formula & symmetry & case & method & shortest phosphorus-aluminum distance [Å] & shortest phosphorus-titanium distance [Å] & shortest distance from P to any Al site of the undistorted host lattice [Å] \\
\hline
Ti$_2$AlC & P6$_3$/mmc & P interstitial, P at its preferred site, with 3 Al and 6 Ti in its coordination shell & r²SCAN & 2.33 & 2.80 & 1.76 \\